Calculated properties

hexagonal intermetallic LaRu (P63/mmc) was studied in GGA-PBEsol, where its lowest q = 0 optical phonon frequency ν_opt (minus sign if imaginary) equals 48.28 cm-1.
monoclinic intermetallic Au5In (P2/m) was studied in SevenNet-0 (machine-learned potential), where its lowest q = 0 optical phonon frequency ν_opt (minus sign if imaginary) equals 32.65 cm-1.